hafnium orthosilicate (space group #65) was studied in MACE-MPA-0 (machine-learned potential), where its bulk modulus B0 equals 230 GPa. Within PET-OMAD-S (machine-learned potential), K2CdSiSe4 (space group #82) (+1% strain applied along the [110] axis) is found to have a cell volume per atom of 29 A^3/atom. GaAl5N3P3 (space group #8) ((001) biaxial strain, ε∥ = +1%, ε⊥ = 0) was studied in PBE0@PBE, where its calculated electronic band gap equals 1.7 eV. Within DFT (PBE), Ca2Cu3O5 (space group #71) is found to have an average DOS within approximately ±0.2 eV of the Fermi level of 0.439 states/eV per atom. K3Gd3AlAs4 (space group P63mc) was studied in PBE+U, where its cell volume per atom equals 29 A^3/atom. Within DFT (PBE), rocksalt zinc(II) oxide ((110) biaxial strain, ε∥ = -3%, ε⊥ = 0) is found to have a lowest zone-center optical phonon frequency (negative if imaginary) of 247.2 cm-1 and an average ε∞ of 5.242. In experiments on unstrained ZnO (wurtzite, P63mc), the electronic permittivity is 3.7 (298 K). Within DFT (PBE), Sc2InGaO6 (space group #164) (+1.5% strain applied along the [0001] axis) is found to have a strain energy Es of 1.778 meV/atom and a uniaxial stress (+ tensile, − compressive) of 3.242 GPa. MnNiP2S6 (space group #5) ((001) biaxial strain, ε∥ = +2.4%, ε⊥ = 0) was studied in rev-vdW-DF2, where its maximum spin magnetic moment on a single atom equals 4.123 Bohr magnetons, its strain energy Es equals 9.879 meV/atom and its mean in-plane normal stress in the tension-positive convention equals 3.452 GPa.